Relaxed structures from a DFT study of Ru at the coincidence interface of Mo(110) with bcc Ta(110)

They can include metastable forms and reference structures, such as a clean host or a free molecule. Learned potentials proposed many of the starting structures, and made any amorphous part.

A slab (Mo54RuTa32), relaxed in r2SCAN with the first 17 atoms held:
87
Lattice="8.1857 0 0 -2.7286 7.7175 0 0 0 35.09" pbc="T T F"
Ta 0.708 0.125 13.314
Ta 3.364 1.287 13.292
Ta 6.138 2.074 13.314
Ta 0.764 3.126 13.301
Ta 3.575 4.18 13.314
Ta 6.35 4.964 13.292
Ta 0.819 6.128 13.314
Ta 3.491 6.987 13.344
Mo 4.412 0.63 15.666
Mo 1.676 0.697 15.743
Mo 7.089 0.718 15.71
Mo 3.439 3.192 15.743
Mo 6.141 3.328 15.743
Mo -0.281 5.822 15.743
Mo 2.494 5.797 15.71
Mo 5.173 5.881 15.666
Mo 0.693 3.268 15.888
Ta 4.871 0.215 6.508
Ta 7.596 1.195 6.508
Ta 2.141 2.146 6.512
Ta 4.862 3.117 6.508
Ta -0.602 4.088 6.508
Ta 2.131 5.037 6.511
Ta 4.853 6.017 6.505
Ta -0.597 6.976 6.507
Ta 0.762 0.216 8.708
Ta 3.49 1.193 8.712
Ta 6.222 2.143 8.707
Ta 0.769 3.117 8.717
Ta 3.502 4.091 8.711
Ta 6.234 5.042 8.707
Ta 0.777 6.018 8.709
Ta 3.498 6.975 8.706
Ta 4.85 0.234 11.01
Ta 7.581 1.182 11.013
Ta 2.122 2.161 11.031
Ta 4.867 3.118 11.015
Ta -0.584 4.075 11.018
Ta 2.135 5.059 11.021
Ta 4.874 6.005 11.006
Ta -0.598 6.973 11.014
Mo 2.558 1.951 17.949
Mo 3.43 7.124 17.948
Mo -0.211 1.981 17.964
Mo 5.264 1.976 17.959
Mo -1.162 4.581 17.956
Mo 1.608 4.552 17.96
Mo 4.326 4.557 17.972
Mo -2.037 7.136 17.967
Mo 0.711 7.112 17.963
Mo 1.606 0.691 20.169
Mo 4.338 0.696 20.185
Mo 7.067 0.696 20.183
Mo 0.707 3.263 20.178
Mo 3.432 3.274 20.169
Mo 6.156 3.268 20.179
Mo -0.209 5.842 20.177
Mo 2.52 5.842 20.182
Mo 5.243 5.844 20.184
Mo -0.217 1.988 22.405
Mo 2.521 1.983 22.436
Mo 5.248 1.977 22.399
Mo -1.118 4.557 22.415
Mo 1.603 4.562 22.405
Mo 4.335 4.553 22.405
Mo -2.026 7.134 22.405
Mo 0.708 7.132 22.399
Mo 3.431 7.127 22.416
Mo 1.619 0.721 24.621
Mo 3.413 3.256 24.622
Mo 6.138 3.255 24.641
Mo 5.252 5.842 24.622
Mo -0.201 5.871 24.641
Mo 4.359 0.685 24.674
Mo 7.074 0.711 24.661
Mo 0.679 3.286 24.651
Mo 2.511 5.832 24.66
Mo 2.504 1.997 26.725
Mo -0.226 2.021 26.803
Mo 5.279 1.972 26.787
Ru -1.099 4.546 26.807
Mo 1.572 4.563 26.806
Mo 4.33 4.566 26.798
Mo -2.04 7.14 26.798
Mo 0.726 7.105 26.787
Mo 3.463 7.106 26.884
Mo 5.509 5.66 28.549

A slab (Mo55RuTa32), relaxed in r2SCAN with the first 17 atoms held:
88
Lattice="8.1857 0 0 -2.7286 7.7175 0 0 0 35.09" pbc="T T F"
Ta 0.708 0.125 13.314
Ta 3.364 1.287 13.292
Ta 6.138 2.074 13.314
Ta 0.764 3.126 13.301
Ta 3.575 4.18 13.314
Ta 6.35 4.964 13.292
Ta 0.819 6.128 13.314
Ta 3.491 6.987 13.344
Mo 4.412 0.63 15.666
Mo 1.676 0.697 15.743
Mo 7.089 0.718 15.71
Mo 3.439 3.192 15.743
Mo 6.141 3.328 15.743
Mo -0.281 5.822 15.743
Mo 2.494 5.797 15.71
Mo 5.173 5.881 15.666
Mo 0.693 3.268 15.888
Ta 4.87 0.216 6.508
Ta 7.596 1.196 6.509
Ta 2.14 2.146 6.512
Ta 4.861 3.118 6.508
Ta -0.603 4.088 6.508
Ta 2.129 5.037 6.511
Ta 4.852 6.018 6.505
Ta -0.597 6.977 6.507
Ta 0.761 0.217 8.708
Ta 3.489 1.193 8.712
Ta 6.221 2.144 8.707
Ta 0.769 3.118 8.717
Ta 3.501 4.091 8.711
Ta 6.233 5.042 8.707
Ta 0.776 6.019 8.709
Ta 3.498 6.976 8.706
Ta 4.849 0.235 11.01
Ta 7.581 1.182 11.013
Ta 2.122 2.161 11.031
Ta 4.866 3.119 11.015
Ta -0.585 4.076 11.019
Ta 2.135 5.059 11.021
Ta 4.873 6.006 11.005
Ta -0.598 6.974 11.014
Mo 2.558 1.946 17.946
Mo 3.43 7.117 17.946
Mo -0.211 1.974 17.965
Mo 5.262 1.97 17.962
Mo 1.609 4.545 17.96
Mo -1.165 4.577 17.957
Mo 4.327 4.551 17.971
Mo -2.038 7.13 17.968
Mo 0.707 7.106 17.96
Mo 1.605 0.682 20.171
Mo 4.339 0.688 20.182
Mo 7.067 0.69 20.185
Mo 0.705 3.253 20.174
Mo 3.43 3.267 20.177
Mo 6.157 3.257 20.177
Mo -0.206 5.832 20.18
Mo 2.52 5.835 20.179
Mo 5.24 5.836 20.184
Mo -0.214 1.981 22.404
Mo 2.525 1.97 22.426
Mo 5.253 1.971 22.41
Mo 4.343 4.538 22.399
Mo -1.122 4.551 22.403
Mo 1.609 4.551 22.423
Mo -2.027 7.126 22.407
Mo 0.7 7.122 22.4
Mo 3.427 7.116 22.405
Mo 1.616 0.715 24.626
Mo 3.432 3.238 24.626
Mo 0.686 3.285 24.635
Mo 2.51 5.811 24.622
Mo 5.253 5.832 24.631
Mo -0.207 5.852 24.634
Mo 4.352 0.67 24.65
Mo 7.065 0.698 24.66
Mo 6.157 3.252 24.666
Mo 2.542 1.986 26.731
Mo 1.582 4.555 26.767
Mo 4.347 4.566 26.829
Mo -2.015 7.107 26.833
Mo 0.714 7.097 26.792
Mo -0.202 1.997 26.873
Mo 5.271 1.956 26.862
Mo -1.11 4.564 26.892
Mo 3.379 7.12 26.887
Ru 7.148 0.605 28.666
Mo 5.345 5.777 28.663
